First-principles data

amorphous-phase InGaZnO$_4$, O atom (bonded to 3 In and 1 Ga at 1.91 to 2.22 Å), no defects, quench #4 by LAK on r2SCAN geometries (remark: such values missed their lab check; a learned potential made the glass) => ¹⁷O NMR quadrupolar coupling parameter C_Q 1.83 MHz